Computed values

Within r2SCAN, a (111)-oriented surface of IrSc2 (Fd-3m) is found to have a γ_surf of 1.5 J/m².

The (100) surface of MgP4 (P21/c) was studied in r2SCAN, where its γ_surf equals 0.7 J/m².

A (10-11)-oriented surface of TiSc3O6 (R-3) was studied in r2SCAN (remark: may be polar), where its γ_surf equals 1.5 J/m².

A (02-21)-oriented surface of boron subarsenide (B6As) was studied in r2SCAN (remark: may be polar), where its γ_surf equals 2.7 J/m².

A (310)-oriented surface of InTe-I was studied in r2SCAN, where its γ_surf equals 0.2 J/m².

Within r2SCAN, a (100)-oriented surface of Li3SbO4 (P2/c) is found to have a γ_surf of 0.8 J/m².

Within r2SCAN, a (331)-oriented surface of half-Heusler BiPdSc (remark: may be polar) is found to have a γ_surf of 1.3 J/m².

A (211)-oriented surface of OsMn (Pm-3m) was studied in r2SCAN, where its γ_surf equals 3.0 J/m².

A (001)-oriented surface of BeCs2O2 (P21/c) was studied in r2SCAN, where its γ_surf equals 0.2 J/m².

Within r2SCAN, a (0001)-oriented surface of ZrHf2B6 (P6/mmm) is found to have a γ_surf of 4.0 J/m².

Within r2SCAN, a (331)-oriented surface of RuWTa2 (Fm-3m) is found to have a γ_surf of 3.4 J/m².

The (211) surface of DyV2Ga4 (I4/mmm) was studied in r2SCAN, where its γ_surf equals 1.5 J/m².

Within r2SCAN, a (001)-oriented surface of Al2Ca3P4 (C2/c) is found to have a γ_surf of 0.8 J/m².

The (001) surface of TiAl3 (I4/mmm) was studied in r2SCAN, where its γ_surf equals 1.8 J/m².

A (010)-oriented surface of CdCu2GeTe3Se (Cm) was studied in r2SCAN, where its γ_surf equals 0.5 J/m².

A (10-12)-oriented surface of GaZnGdGe2 (P3m1) was studied in r2SCAN, where its γ_surf equals 0.8 J/m².